Calculated properties

compound  case  theory  remark  C_Q(⁷¹Ga) [MHz]
InGaZnO$_4$ in a low-density amorphous state at 4.75 g/cm³  Ga atom (bonded to 4 O; 3.17 Å from the defect) at interstitial H (charge -1; as H on metal; nearest metals In at 1.9 Å, In at 1.9 Å, Ga at 3.2 Å, Ga at 3.2 Å and Zn at 3.3 Å)  HSE06 on r²SCAN geometries  such values missed their lab check; a learned potential made the glass; usually not the lowest form at this charge; includes a lasting rearrangement of the glass  -13.3